{"formula": "MnPtSb", "case": "slab cut parallel to the (110) plane, ≈11-Å-thick layer", "xc": "GGA-PBEsol", "work function [eV]": 4.63}
{"formula": "NaOH (caustic soda)", "case": "P(O) in a sheet, 25% P-doped", "xc": "HSE", "remark": "doubtful", "work function [eV]": 4.59}
{"formula": "L12 Ni3Mn", "sg": "Pm-3m", "case": "(111) surface, 4.0 Å film", "xc": "GGA-PBEsol", "work function [eV]": 4.85}
{"formula": "TiSi (titanium monosilicide)", "case": "slab cut parallel to the (010) plane, thickness of about 13 Å, with substitution of the outermost Ti by Ta", "xc": "PW91", "work function [eV]": 3.93}
{"formula": "(1 1 0) ZnCdO2 surface", "sg": "P4/mmm", "case": "film 11.5 angstroms in thickness", "xc": "GGA-PBE", "work function [eV]": 4.76}
{"formula": "FePd", "sg": "R-3m", "case": "(11-20) surface, 9.5 Å film", "xc": "GGA-PBE", "work function [eV]": 4.35}
{"formula": "(0 0 1) Ta2NbSi6 surface", "sg": "C222", "case": "film 19.8 angstroms in thickness", "xc": "GGA-PBEsol", "work function [eV]": 4.29}
{"formula": "(11-20) CoAg surface", "sg": "P-6m2", "case": "film 4.1 angstroms in thickness", "xc": "GGA-PBE", "work function [eV]": 4.37}
{"formula": "InP", "case": "(110) film, about 8 Å thick, with Al for the outermost In", "xc": "AM05", "work function [eV]": 4.93}
{"formula": "(1 0 0) TiPtSi2 surface", "sg": "Pmn21", "case": "film 7.1 angstroms in thickness", "xc": "GGA-PBE", "work function [eV]": 4.20}
{"formula": "(11-20) MgY2C2 surface", "sg": "P-6m2", "case": "film 5.6 angstroms in thickness", "xc": "r²SCAN", "work function [eV]": 3.22}
{"formula": "Nb2GeS", "sg": "Imm2", "case": "(010) surface, 5.2 Å film", "xc": "GGA-PBE", "work function [eV]": 4.20}
{"formula": "TiS (titanium monosulphide)", "case": "slab cut parallel to the (10-10) plane, thickness of about 8 Å, with substitution of the outermost S by Se", "xc": "r²SCAN", "work function [eV]": 4.06}
{"formula": "MoSi2 (moly disilicide)", "case": "slab cut parallel to the (001) plane, thickness of about 8 Å, with substitution of the outermost Si by Al", "xc": "GGA-PBE", "work function [eV]": 3.44}
{"formula": "IrAl", "case": "slab cut parallel to the (110) plane, thickness of about 11 Å, with substitution of the outermost Al by Pt", "xc": "GGA-PBEsol", "work function [eV]": 5.71}
{"formula": "LiFeAs (lithium iron arsenide)", "case": "slab cut parallel to the (100) plane, thickness of about 8 Å, with substitution of the outermost Li by Cd", "xc": "DFT-LDA", "work function [eV]": 4.54}